## InGaZnO4 with an amorphous structure, O atom (bonded to 1 In, 2 Ga and 1 Zn; to 1 In and 2 Ga without the defect; 3.45 Å from the defect) at an O vacancy (charge +2; the missing O was bonded to 2 In and 2 Zn; nearest metals Zn at 2.1 Å, In at 2.3 Å, In at 2.4 Å, Zn at 2.6 Å and Ga at 3.2 Å)
DFT (r2SCAN) results
remark: not checked against measurements; a learned potential made the glass; without the cell's charged background, about 0.2 eV higher per unit of positive charge; with the core hole its sign may differ
initial-state O 1s binding-energy shift (relative to its element's mean in the defect-free film): 0.48 eV
initial-state O 1s binding-energy shift (relative to the same atom without the defect): 0.64 eV

## gaseous SF4, name: sulfur tetrafluoride
ωB97X-D3(BJ) results
Hirshfeld charge on the S atom: 0.51 e
least positive Hirshfeld charge on one F atom: -0.19 e
most positive Hirshfeld charge on one F atom: -0.06 e

## the gas-phase dissociation OEt⁺ (rearranged) → MeCHO⁺ + H, parent molecule: ethoxyl radical
ωB97M-V//ωB97X-D3(BJ) results
remark: not checked against measurements
dissociation energy at 0 K: 4.51 eV

## bare Cu(111), reaction HfCl4 → HfCl3* + Cl* at a full inhibitor layer of 1-octanethiol (bound by OctSH → C8H17S* + ½ H2; 6.1 per nm²), 1.48 nm² cell, gas at 10 Pa
transition-state theory on optB88-vdW//r2SCAN+rVV10 results
remark: not checked against measurements; from a constrained structure, not a true saddle; the final products' energy is unknown; the inhibitors move aside, over an unknown barrier; with estimated vibrations
log10 of the net rate per site in s⁻¹, ignoring competing reactions (150 °C): -39.9
log10 of the net rate per site in s⁻¹, ignoring competing reactions (250 °C): -32.3
log10 of the net rate per site in s⁻¹, ignoring competing reactions (350 °C): -27.1

## MoP (molybdenum monophosphide) (P-6m2), aluminum diffusion by exchange with a vacancy, on P's site, paired with a vacancy of P
DFT (r2SCAN) results
Bader charge of Al (in the lowest state): 1.58 e
magnetic moment of Al (in the lowest state): 0.0 μB
relaxation volume (in the lowest state): -2.4 Å³
shortest Al-Mo distance (in the lowest state): 2.54 Å
shortest Al-P distance (in the lowest state): 3.13 Å

## appearance of Cl⁺ from gaseous TaCl5(PH3) under electron impact (co-products: TaCl4(PH3) + 2 e⁻)
PBE0-D3(BJ)//ωB97X-D3(BJ) results
remark: not checked against measurements
thermochemical threshold energy at 0 K: 16.62 eV

## amorphous SiOCN with 11 at.% H (Si40O40N18C10H14 model), reaction Si-O + H2O → Si-OH + H-O of one molecule with one Si-O bond, at one 1.68 Å bond picked for a low transition state, with the attacked Si bonded to 2 O and 2 C, and the leaving O to 2 Si at an angle of 133° to the bond
PBE0-D3(BJ) on r2SCAN+rVV10 geometries results
remark: the glass is a bond-switching model; the attacked bond doesn't fully break
computed gap of the cell at Γ (at the transition state): 6.69 eV
computed gap of the cell at Γ (in the product): 6.67 eV

## gas-phase ligand-exchange reaction SiHCl3 + Si2H6 → SiH2Cl2 + SiH3SiH2Cl
r2SCAN-D4//ωB97X-D3(BJ) results
remark: not checked against measurements
activation enthalpy at 298 K (from separated reactants, singlet path): 171.2 kJ/mol